DFT results

With DD-r²SCANH, we obtain for ZnAl2HfO6 [R3] a computed Eg of 7.41 eV. With HSE06, we obtain for AlB4N5 [I-4, #82] (pressurized to 4 GPa) a computed Eg of 5.40 eV. Calculations on lithium niobate-type TiMgO3 with evGW@r²SCAN yield a computed Eg of 6.68 eV. Measurements on TiMgO3 (geikielite, R-3) find a band gap of 3.7 eV. Calculations on Pd2AgB [R3m] with AM05 yield a computed Eg of 0.00 eV.